Simulation summary

When AlMn3LaN4 (P-1, triclinic) is calculated with r2SCAN, the heat of formation is -0.97 eV per atom.

We ran r2SCAN on VTi2Li2N5 (Cm, monoclinic) and found that its magnetic moment is 0.00 μ_B/atom.